{"compound": "Sc5ZrAu4", "space_group": "P4/mmm", "system": "silver-for-gold substitution (site 2 of 2), sublattice concentration 1/16", "method": "r2SCAN+D3(BJ)", "energy of substitution [eV]": 1.1}
{"compound": "InGa5As6", "space_group": "P-4m2", "system": "zinc-for-gallium substitution (site 3 of 3), sublattice concentration 1/20", "method": "r2SCAN+D3(BJ)-ATM", "remark": "doubtful: it includes the strain energy of another functional's geometry", "energy of substitution [eV]": 0.7}
{"compound": "tin selenide", "space_group": "I4/mmm", "system": "bromine-for-selenium substitution, sublattice concentration 1/18", "method": "LDA", "remark": "doubtful: it includes the strain energy of another functional's geometry", "energy of substitution [eV]": -0.8}
{"compound": "Cu2Ti3CrS8", "space_group": "R-3m", "system": "nitrogen-for-sulfur substitution (next to 1 Cu and 3 Ti), sublattice concentration 1/16", "method": "MACE-MPA-0 (machine-learned potential)", "remark": "not the ground state", "energy of substitution [eV]": 0.6}
{"compound": "Y4GaTeSe2", "space_group": "P2/m", "system": "Sn substituting for Ga, 1 in 4", "method": "HSE06", "energy of substitution [eV]": -0.3}
{"compound": "Ba2Pt3CuGe4", "space_group": "C222", "system": "nickel-for-platinum substitution (4-fold site), sublattice concentration 1/9", "method": "optB88-vdW", "remark": "doubtful: it includes the strain energy of another functional's geometry", "energy of substitution [eV]": 0.9}
{"compound": "NiPt", "space_group": "C2/m", "system": "cobalt-for-nickel substitution (next to 4 Ni and 8 Pt), sublattice concentration 1/16", "method": "MACE-MPA-0 (machine-learned potential)", "energy of substitution [eV]": 0.0}
{"compound": "RbK2P", "space_group": "Fm-3m", "system": "sulfur-for-phosphorus substitution, sublattice concentration 1/8", "method": "PET-OMat-S (machine-learned potential)", "energy of substitution [eV]": -1.3}
{"compound": "Ca2TaPt3Si4", "space_group": "C222", "system": "nickel-for-platinum substitution (4-fold site), sublattice concentration 1/9", "method": "r2SCAN", "energy of substitution [eV]": 1.3}
{"compound": "MgPt5P", "space_group": "P4/mmm", "system": "chlorine-for-phosphorus substitution, sublattice concentration 1/4", "method": "HSE06", "remark": "doubtful: it includes the strain energy of another functional's geometry", "energy of substitution [eV]": 5.2}
{"compound": "KNbO3", "space_group": "Amm2", "system": "Mo substituting for Nb, 1 in 6", "method": "HSE06", "remark": "doubtful: it includes the strain energy of another functional's geometry", "energy of substitution [eV]": 3.9}
{"compound": "Cs2As3", "space_group": "Fmmm", "system": "tin-for-arsenic substitution (site 2 of 2), sublattice concentration 1/18", "method": "r2SCAN+rVV10", "remark": "doubtful: it includes the strain energy of another functional's geometry", "energy of substitution [eV]": 0.7}
{"compound": "bismuth oxytelluride", "space_group": "I4/mmm", "system": "silicon-for-tellurium substitution, sublattice concentration 1/5", "method": "HSE06", "energy of substitution [eV]": 2.6}
{"compound": "rocksalt scandium monosulfide", "system": "copper-for-scandium substitution, sublattice concentration 1/16", "method": "HSE06", "remark": "doubtful", "energy of substitution [eV]": 2.3}
{"compound": "Zr3InN2", "space_group": "P63/mmc", "system": "S substituting for N, 1 in 12", "method": "PBEsol", "energy of substitution [eV]": 1.4}
{"compound": "antimony sulfoiodide", "space_group": "C2/m", "system": "arsenic-for-sulfur substitution, sublattice concentration 1/12", "method": "rVV10", "energy of substitution [eV]": 1.6}
{"compound": "Ti2NbRu6Al3", "space_group": "P-3m1", "system": "tantalum-for-niobium substitution, sublattice concentration 1/4", "method": "PET-OMat-S (machine-learned potential)", "energy of substitution [eV]": -0.4}
{"compound": "Co4B6O13", "space_group": "I-43m", "system": "copper-for-cobalt substitution, sublattice concentration 1/8", "method": "PBEsol", "remark": "not the ground state", "energy of substitution [eV]": 0.1}
{"compound": "LiPbBr3", "space_group": "P21/m", "system": "Na substituting for Li, 1 in 6", "method": "LDA", "remark": "doubtful: it includes the strain energy of another functional's geometry", "energy of substitution [eV]": 0.1}
{"compound": "CaAl2Si2", "space_group": "P6_3/mmc", "system": "arsenic-for-silicon substitution, sublattice concentration 1/12", "method": "SOGGA", "remark": "doubtful: it includes the strain energy of another functional's geometry", "energy of substitution [eV]": -0.9}
{"compound": "cesium iodate", "space_group": "Pmn2_1", "system": "sulfur-for-oxygen substitution (5-fold site), sublattice concentration 1/18", "method": "r2SCAN", "energy of substitution [eV]": 2.1}
{"compound": "Y2ScAlO6", "space_group": "R-3", "system": "Ti substituting for Sc, 1 in 4", "method": "SevenNet-l3i5 (machine-learned potential)", "energy of substitution [eV]": 1.4}
{"compound": "LaNiO3", "space_group": "R-3c", "system": "Ca substituting for La, 1 in 8", "method": "r2SCAN", "remark": "doubtful", "energy of substitution [eV]": 2.9}
{"compound": "rhombohedral beta-CuCNS", "system": "iron-for-copper substitution, sublattice concentration 1/8", "method": "r2SCAN+rVV10", "energy of substitution [eV]": 0.6}